Calculated properties

Formula  Space group  System  Functional  Mean outward shift of the defect site's first shell of neighbours [Å]  Largest shift of a host atom [Å]
Ba2LaNbO6  P2_1/c  neutral antisite Nb on the La sublattice (Nb_La), 40-site supercell  r2SCAN  -0.273  0.472